DFT results

We ran DFT-PBEsol on the (110) surface of Sc4AgZn5 [P4/mmm] (6.9 Å film) and found that its E_vac − E_F is 4.0 eV.